First-principles data

crystal, symmetry, system, method, remark, surface energy [J m⁻²]
theta-TaN, P-6m2, "(11-20) surface, 5.9 Å film", PBE, doubtful: it includes the strain energy of another functional's geometry, 3.10